ScPtZn2 (space group Fm-3m) by vdW-DF3-opt1 -> calculated Eg 0.00 eV
YLF (LiYF4) (space group P4/mmm, tetragonal) by evGW0@PBEsol -> calculated Eg 11.42 eV [experiment: LiYF4 (scheelite, I41/a): band gap 10.3 eV (single crystal)]
HgAlTeBr (space group P3m1, trigonal) by DFT-PBEsol -> transverse sound velocity vt of the polycrystalline aggregate 1.174 km/s, elastic Debye temperature θD 120.7 K
HfSnS2Te2 (space group P3m1, trigonal) by DFT-HSE06 -> calculated Eg 0.00 eV
HfTaB4 (space group P6/mmm, hexagonal) by DFT-HSE06 (remark: doubtful: it includes the strain energy of another functional's geometry) -> formation enthalpy -0.93 eV/atom
LuMgPO (space group R-3m) by DFT-r2SCAN -> directionally averaged hole effective mass (harmonic mean) 0.616 mₑ
Pd3Pt3GeSi2 (space group P-6) by DFT-HSE06 (remark: doubtful: it includes the strain energy of another functional's geometry) -> formation enthalpy -0.84 eV/atom
MgCd2STe2 (space group Cm) by DFT-PBEsol -> average volume per atom 30.3 Å3/atom
Mg5S3SeTe (space group R3m, rhombohedral) by r2SCANh -> average volume per atom 25.3 Å3/atom
Sr2P2O7 (space group C2/m), +1.12% shear strain between [001] and [010] by DFT-HSE06 -> calculated Eg 6.74 eV
Ag3AlB8 (space group P6/mmm, hexagonal), keeping the Mg3AlB8 lattice by DFT-r2SCAN -> mean distance to the closest neighbouring atom 1.995 angstrom, average distance from the Ag site to its 12 nearest neighbors 2.521 angstrom
wurtzite cadmium selenide by DD-r2SCANH -> calculated Eg 1.97 eV [experiment: band gap 1.74 eV (300 K)]